Compound & Case & Method & Remark & Fracture-surface segregation energy of a substitutional solute relative to bulk MoSi$_2$, solute on the MoSi$_2$ side (negative if bound) [eV] \\
\hline
S substituted for Si at the coincidence interface of tetragonal MoSi$_2$(110) and the TiN(001) surface & Γ = 1/1.06 atoms/nm², 6:12 interface supercell, twisted by 1.7°, TiN lattice strained 2.7% and -3.8% & r2SCAN meta-GGA & not checked against measurements; an idealized interface, with no sites tried inside the TiN & -2.69 \\